formula & space group & system & measured & functional & result \\
\hline
Fe2TiO5 & No. 15 & vanadium substituting for Ti, 1 in 4 & Fe2TiO5 (Cmcm): band gap = 2.2 eV (n-type) & TM & calculated largest E_g near the Fermi energy 0.271 eV; calculated energy separation between the highest filled and lowest empty states 0.271 eV \\
ordered Sc5Sb1.5As1.5 & No. 189 & neutral Sc-on-Sb antisite, 32-atom cell & - & DFT-LDA & electronic density of states near the Fermi level (within about 0.4 eV) 0.964 states/eV per atom \\
BaOsF6 & No. 148 & (11-20) surface, 11.2 Å film & - & DFT (PBEsol) & largest single-site spin moment (m_max) 1.144 μ_B \\
Bi2S2Se & No. 71 & - & - & HSE06 hybrid DFT & cell parameter a 4.095 Å; lattice parameter b 5.530 Å; c-axis length 13.24 Å; theoretical density 6.215 g/cm3; mean nearest-neighbour distance 2.814 Å; minimum atomic pair distance r_min 2.784 Å \\
Heusler MnCo2Si & - & Au substituting for Si, 1 in 8 & - & BEEF-vdW & ΔE_sub 2.8 eV \\
high-pressure δ-V2O5 & - & - & V2O5 (orthorhombic, Pmmn): optical gap = 2.2 eV (single crystal, optical absorption edge) & B3PW91 & calculated largest E_g near the Fermi energy 2.977 eV; calculated energy separation between the highest filled and lowest empty states 2.977 eV \\
NbPdGe & No. 189 & - & - & TM & electronic density of states near the Fermi level (within about 0.4 eV) 0.717 states/eV per atom \\
BaS & F-43m & - & BaS (6-coordinated): bulk modulus = 55.1 GPa & r2SCAN meta-GGA & bulk modulus B 29 GPa \\
stannite Cu2ZnGeS4 & No. 121 & Cl substituting for S, 5% Cl & - & HSE06 hybrid DFT & calculated energy separation between the highest filled and lowest empty states 0.959 eV; total magnetization of the cell 1 μ_B; largest single-site spin moment (m_max) 0.227 μ_B \\
akimotoite (MgSiO3) & - & - & MgSiO3 (enstatite, Pbca): band gap = 8.8 eV (300 K, normal-incidence specular reflectance) & WC & calculated largest E_g near the Fermi energy 6.179 eV; calculated energy separation between the highest filled and lowest empty states 6.179 eV \\
BaZnCO3F2 & No. 176 & Br substituting for F, 1 in 12 & - & r2SCAN meta-GGA & cell parameter a 4.893 Å; c-axis length 10.12 Å; average distance from the impurity site to its closest neighbour 2.419 Å; per-atom volume change ΔV/V_0 4.853 % \\
Ca2PbSnO6 & - & slab model of the (010) surface, about 12 Å thick (on the ordered crystal's own axes), with Se for the outermost O & - & r2SCAN meta-GGA & calculated band gap 1.1 eV \\
Zr3Ru4Ga & No. 166 & In substituting for Ga, 1 in 4 & - & r2SCAN meta-GGA & electronic density of states near the Fermi level (within about 0.4 eV) 0.384 states/eV per atom \\
ordered Ir3Sn0.5Ge0.5 & No. 121 & - & - & DFT-LDA & electronic density of states near the Fermi level (within about 0.4 eV) 0.656 states/eV per atom \\
Ti2Ta2C3 & No. 12 & (001) surface, 5.2 Å film & - & r2SCAN+SOC & work function Φ 3.3 eV \\
Ir2ZnGa & No. 123 & - & - & HISS & electronic density of states near the Fermi level (within about 0.2 eV) 0.171 states/eV per atom; average electron speed at the Fermi level 12.30 10⁵ m/s \\